PBE0-D3(BJ)//ωB97X-D3(BJ) predicts that dissociative electron attachment to gas-phase FeO(OH) yielding Fe(OH)⁻ + O (remark: not checked against measurements; a ground state's spin is unsure) has a thermodynamic energy threshold E_thr at 0 K of 3.29 eV.

a collision-limit estimate on ωB97M-V//PBE0-D3(BJ) gives the gas-phase reaction Zn(guan)2 → Zn(guan) + guan (guan: N,N'-diisopropyl-2-dimethylamidoguanidinato) (remark: not checked against measurements) an upper-limit estimate of log10(k_∞ / s⁻¹) at T = 200 °C of -20.5, an upper-limit estimate of log10(k_∞ / s⁻¹) at T = 300 °C of -13.1 and an upper-limit estimate of log10(k_∞ / s⁻¹) at T = 400 °C of -7.9.